First-principles data

Compound  Space group  Case  Theory  Mean radial displacement of the defect's first coordination shell (positive outward) [Å]  Displacement d_max of the most displaced host atom [Å]
TiWCo8Al2  P3m1, #156  neutral vacancy on the cobalt sublattice (site 4 of 4), 36-atom cell  DFT-r2SCAN  -0.058  0.305
SrMgCu2Si2  P-3m1, #164  neutral copper-on-silicon antisite defect, 24-atom cell  DFT-r2SCAN  0.036  0.101
Cs4Cl3Br  Pm-3m  neutral Br-on-Cl antisite, 32-atom cell  DFT-r2SCAN  0.070  0.071
Ti8C4NO3  R-3m, #166  neutral vacancy on the oxygen sublattice, 32-atom cell  DFT-r2SCAN  0.005  0.040
Rh2PdSn  I4/mmm, #139  neutral vacancy on the palladium sublattice, 32-atom cell  DFT-r2SCAN  -0.022  0.074
Sr2LuBiO6  C2/m  neutral Bi-on-Sr antisite, 30-atom cell  DFT-r2SCAN  -0.218  0.347
Ti2MnRh2CuGa2  P-4m2, #115  neutral manganese-on-rhodium antisite defect (8-fold site), 32-atom cell  DFT-r2SCAN  -0.067  0.073
Nb5WC2N4  Imm2, #44  neutral vacancy on the niobium sublattice (site 3 of 3), 24-atom cell  DFT-r2SCAN  0.093  0.145
MgPd3O6  Cmmm, #65  neutral vacancy on the oxygen sublattice (3-fold site), 40-atom cell  DFT-r2SCAN  -0.142  0.241
NiCu15  P-6m2, #187  neutral vacancy on the copper sublattice (site 3 of 5), 48-atom cell  DFT-r2SCAN  -0.026  0.035
ScAgTe2  R3m, #160  neutral vacancy on the scandium sublattice, 28-atom cell  DFT-r2SCAN  -0.028  0.135
BeZnTe2  P3m1, #156  neutral tellurium-on-zinc antisite defect, 36-atom cell  DFT-HSE06  0.245  0.430
ordered In0.875Ga0.125P0.5As0.5  Pmm2, #25  neutral vacancy on the indium sublattice (site 2 of 4), 32-atom cell  DFT-r2SCAN  -0.301  0.419
Ni7Au2  P-31m, #162  neutral nickel-on-gold antisite defect, 27-atom cell  DFT-r2SCAN  -0.055  0.098
SrCa2Zn2Si2  R-3m  neutral Sr-on-Ca antisite, 28-atom cell  DFT-r2SCAN  0.013  0.055
Rh7In3  P-1  neutral In vacancy (next to 12 Rh), 30-atom cell  DFT-r2SCAN  -0.100  0.150
Pd2CuIn  P4/mmm, #123  neutral vacancy on the copper sublattice, 32-atom cell  DFT-r2SCAN  -0.007  0.078
LaTaN2O  Pmc21, #26  neutral vacancy on the tantalum sublattice, 40-atom cell  DFT-r2SCAN  0.103  0.391
InGa3Al3Sb7  P1, #1  neutral vacancy on the antimony sublattice (site 4 of 7), 28-atom cell  DFT-r2SCAN  -0.377  1.044
Nb5S2  P-1, #2  neutral vacancy on the sulfur sublattice, 28-atom cell  DFT-r2SCAN  -0.111  0.319
Cu14ZnIn  P4/mmm  neutral Cu vacancy (site 1 of 5), 32-atom cell  DFT-r2SCAN  -0.031  0.047
ordered BaMg0.5Zn1.5Al2  P-4m2, #115  neutral zinc-on-aluminum antisite defect (site 1 of 3), 30-atom cell  DFT-r2SCAN  0.001  0.058
Nb3Mo4  R3m, #160  neutral vacancy on the niobium sublattice (site 2 of 3), 28-atom cell  DFT-r2SCAN  -0.033  0.111
ordered In0.75Al0.25As0.5Sb0.5  Fmm2, #42  neutral vacancy on the arsenic sublattice, 32-atom cell  DFT-r2SCAN  -0.157  0.705